First-principles data

| formula | symmetry | system | functional | result |
|---|---|---|---|---|
| vanadium antimonate | #14 | for T = 300 K | r2SCAN | phononic part of the thermal conductivity for heat flow along the crystallographic a axis 27 W m⁻¹ K⁻¹; lattice thermal conductivity along [010] 26 W m⁻¹ K⁻¹; κ_L along c 32 W m⁻¹ K⁻¹ |
| AgBiP2S6 | #2 | - | r2SCAN+rVV10 | u_rms(Ag) along a at 298 K 0.134 Å; Ag rms displacement from equilibrium along b, ⟨u_b²⟩^(1/2), at 298 K 0.177 Å; u_rms,∥c(Ag, 298 K) 0.227 Å; u_rms(Bi) along a at 298 K 0.112 Å; Bi rms displacement from equilibrium along b, ⟨u_b²⟩^(1/2), at 298 K 0.131 Å; u_rms,∥c(Bi, 298 K) 0.135 Å |